DFT results

formula; case; functional; remark; result
clean (110) facet of W; "reaction MoO2Br2 → MoO2Br* + Br* at a full inhibitor layer of butanethiol (bound by BuSH → C4H9S* + ½ H2; 6.1 per nm²), A = 1.48 nm², P = 10 Pa"; transition-state theory on r²SCAN+rVV10; "not checked against measurements; from a constrained structure, not a true saddle; the inhibitors move aside, over an unknown barrier; the top may be a constrained point on the way into the layer; with estimated vibrations"; "log10 of the back-reaction rate constant in s⁻¹ at 400 °C -8.7; log10 γ (γ = reaction probability per collision) at 400 °C -20.1"
clean TiN(100) surface; "reaction [C4H9S]* + GaCl3 → Cl* + [C4H9S]GaCl2 at a full inhibitor layer of butanethiol (bound by BuSH → C4H9S* + ½ H2; 5.6 per nm²), A = 1.78 nm², P = 10 Pa"; transition-state theory on r²SCAN+rVV10; "not checked against measurements; from a constrained structure, not a true saddle; in the adsorbed product the ligand only bridges to the surface; other bonds change too; the reference layer relaxed to a lower form; the top may be a constrained point on the way into the layer; with estimated vibrations"; log10 of the back-reaction rate constant in s⁻¹ at 250 °C -2.1